Calculated properties

At the r2SCAN level, Si5C4Ge in Cm shows a unit cell dimension a of 10.78 angstrom, a unit-cell parameter b of 3.163 angstrom and a unit-cell edge length c of 8.008 angstrom.

According to PBEsol, phosphorus-site sulfur in zinc blende boron phosphide in F-43m (1-in-27 replacement) has a unit cell dimension a of 4.519 angstrom, an average bond length at the dopant site (4 nearest neighbors) of 1.976 angstrom and a relative variation of the volume per atom of -0.149 %.

At the PBEsol level, TiMoCN in P3m1 shows a N(E) within ~0.4 eV of EF of 0.359 states/eV per atom.

At the BLYP level, oxygen-site phosphorus in argutite (germania) (1-in-16 replacement) (remark: doubtful: it includes the strain energy of another functional's geometry) shows an energy of substitution of 6.2 eV.

At the PET-OMAD-S (machine-learned potential) level, Al8TiTa in P2/m shows an E_form of -0.1 eV/atom.

At the PET-OMat-S+D3(BJ) (machine-learned potential) level, Al3InGa2As6 in P1 shows a volume of 24 Å³ per atom.

At the PBE+D3(BJ) level, ScSbSe2Te in R3m shows a Voigt–Reuss–Hill shear modulus of 26.30 GPa, an isotropic Young's modulus in the Voigt–Reuss–Hill (VRH) scheme of 64.86 GPa, a second-order elastic constant C11 of 85.65 GPa, a second-order elastic constant C12 of 24.08 GPa and a second-order elastic constant C13 of 22.50 GPa.

At the optB88-vdW level, HfTi4Se10 in P-3m1 shows a N(E) within ~0.4 eV of EF of 0.285 states/eV per atom.

At the HSE06@PBE level, the (010) face of KSb2 in C2/m (film 6.3 angstroms in thickness) shows an electron affinity χ of 2.4 eV.

According to PBEsol, chlorine-site sulfur in BaPCl in Cc (ε_biaxial = -3%, strain plane (001) in the ordered-cell basis, S doping level 25%) has a unit cell dimension a of 8.905 angstrom, a unit-cell parameter b of 4.596 angstrom, a mean nearest-neighbor distance dNN of the dopant site of 2.103 angstrom and a relative variation of the volume per atom of 0.420 %.

According to PW91, the (100) face of NiPtGeSi in Pmn2_1 (film 5.3 angstroms in thickness) (remark: doubtful: it includes the strain energy of another functional's geometry) has a specific surface energy of 1.3 J/m².

At the HSE06@PBE level, zirconium-site indium in ordered Zr0.5Hf0.5O2 in P2_1/m (1-in-4 replacement) shows a theoretical widest DOS gap near the Fermi level EF of 4.710 eV, a theoretical HOMO-LUMO energy gap ΔEHL of 1.128 eV, a cell spin magnetic moment of 1 μ_B and a largest on-site spin moment of 0.283 μ_B.

According to GLLB-SC, Ga3PAs2 in P3m1 has a theoretical direct band gap of 1.533 eV.

At the PBE level, a neutral Al-on-P antisite in zinc-blende AlP in F-43m (32-atom cell) shows a cell spin magnetic moment of 1.998 μ_B and a largest on-site spin moment of 0.166 μ_B.

According to r2SCAN+D3(BJ), a two-dimensional crystal of ordered In0.5Ga0.5S0.5Se0.5 in P6_3mc (2 monolayers) has a cleavage energy of 0.3 J/m².

At the PBEsol level, monoclinic GaInO3 shows a unit cell dimension a of 12.97 angstrom, a unit-cell parameter b of 3.227 angstrom, a unit-cell edge length c of 6.008 angstrom, a calculated density of 6.274 g/cm3, an average nearest-neighbor distance of 1.903 angstrom and an angle between the a and c axes of the conventional cell of 101.8 degrees.